GdY₂Ag₃In₃ (Amm2), +1% equibiaxial strain in (001), other strain components zero by DFT (r2SCAN) → theoretical band gap 0.00 eV